[r2SCAN+rVV10] tetragonal (P42/nmc) HfO2:N,H with anion-site concentrations of 3.12% N and 3.12% H, stress-free, Hf32O60N2H2 cell (remark: not checked against measurements): B_H = 203 GPa, shear modulus G (VRH) = 66 GPa
[PBEsol] polar o-HfO2 co-doped on the cation sublattice with Sr (6.25%) and W (6.25%), stress-free, one quasi-random Hf28Sr2W2O64 cell (remark: not checked against measurements): B_H = 197 GPa, shear modulus G (VRH) = 99 GPa